Computed values

With r²SCAN+rVV10, we obtain for Hf adatom on free-standing 1H-MoSe2 monolayer with a MoSe_6 vacancy, one Mo removed with all six nearest Se (at the site where it adsorbs) (remark: this method missed its lab check) a distance from the sheet's mid-plane of 0.79 Å.